{"compound": "(HCl)2(Br2)", "space_group": "P-1", "method": "r2SCAN+rVV10", "distance between the nearest hydrogen and chlorine atoms [Å]": 1.30, "Br–Br nearest-neighbor distance [Å]": 2.34}
{"compound": "Ge5Se4S", "space_group": "C2/m", "method": "r2SCAN meta-GGA", "bulk modulus [GPa]": 63}
{"compound": "orthorhombic Ca3PdAs2", "space_group": "Pnma", "method": "r2SCAN meta-GGA", "r2SCAN band gap without spin-orbit coupling [eV]": 0.40}
{"compound": "orthorhombic TlCoNpS3", "space_group": "Cmcm", "method": "r2SCAN meta-GGA", "distance between the nearest cobalt and sulfur atoms [Å]": 2.26, "distance between the nearest neptunium and sulfur atoms [Å]": 2.71, "distance between the nearest thallium and sulfur atoms [Å]": 3.22}
{"compound": "C8H10FN3O5", "space_group": "P21", "method": "r2SCAN+rVV10", "number of electrons in occupied 2p states per N atom": 3.3, "mean energy of the filled nitrogen 2p states measured from the valence band edge [eV]": -5.06, "number of electrons in occupied 2p states per F atom": 5.3, "mean energy of the filled fluorine 2p states measured from the valence band edge [eV]": -4.82}
{"compound": "orthorhombic La4AuGeO", "space_group": "Cmcm", "method": "r2SCAN meta-GGA", "optical reflectivity R at 450 nm [%]": 44, "optical reflectivity R at 550 nm [%]": 44, "optical reflectivity R at 633 nm [%]": 50, "optical reflectivity R at 650 nm [%]": 52}
{"compound": "monoclinic Na3Ni2PtO6", "space_group": "C2/m", "method": "r2SCAN+U", "resistivity × MFP, worst axis [×10⁻¹⁶ Ω m²]": 56.0, "spin polarization P of the electric current [%]": 100}
{"compound": "trigonal CsCuCdCl6", "space_group": "P312", "method": "HSE06 hybrid DFT", "computed E_gap [eV]": 1.78}
{"compound": "monoclinic Li4(O2)9", "space_group": "P2_1/c", "method": "r2SCAN meta-GGA", "V/N [Å^3/atom]": 14.1}
{"compound": "rhombohedral TlSO3Cl", "space_group": "R-3m", "method": "r2SCAN meta-GGA", "V/N [Å^3/atom]": 18.8}
{"compound": "monoclinic La3Ir2Ge4", "space_group": "C2/m", "method": "r2SCAN meta-GGA", "mean imaginary part of the interband dielectric function from 800 to 2500 nm": 28}
{"compound": "rhombohedral Rb2KSbF6", "space_group": "R3", "method": "r2SCAN shifted to the HSE06 gap", "refractive index for 589 nm light polarised normal to the c axis": 1.55, "refractive index along the c axis at 589 nm": 1.53}
{"compound": "half-Heusler HfRhAs", "method": "r2SCAN shifted to the HSE06 gap", "absorption coefficient at 589 nm from direct transitions [per μm]": 9.3, "maximum theoretical PV efficiency for a 0.5-micrometer-thick absorber (direct absorption only) [%]": 29.5}
{"compound": "La6Ag5In", "space_group": "Cmmm", "method": "r2SCAN meta-GGA", "computed E_gap [eV]": 0.00}
{"compound": "Y6InAs2Se3", "space_group": "C2/m", "method": "r2SCAN+rVV10", "number of electrons in occupied 4d states per Y atom": 2.0, "number of electrons in occupied 5s states per In atom": 1.2, "centroid of the occupied In 5s PDOS (EF = 0) [eV]": -5.59, "number of electrons in occupied 5p states per In atom": 2.5, "centroid of the occupied In 5p PDOS (EF = 0) [eV]": -1.25, "number of electrons in occupied 4s states per As atom": 1.5}
{"compound": "Hg2TcCl8", "space_group": "C2/m", "method": "r2SCAN+rVV10", "hole density-of-states effective mass [m_0]": 9.1, "300 K effective density of valence-band states NV [per cm³]": 6.9e+20, "separation of the two highest valence bands in the VBM spin channel [eV]": 0.07}